[r2SCAN, of the electrons alone, at long wavelengths] K2NaAlF6 in Fm-3m: refractive index = 1.395, birefringence = 0.000; vs measured: refractive index 1.376 (elpasolite, at 589 nm)
[r2SCAN's bands fitted to HSE06's (with spin-orbit coupling)] lithium zinc nitride Li4ZnN2 in R-3m: band gap of the bands used, in HSE06 with spin-orbit coupling = 2.06 eV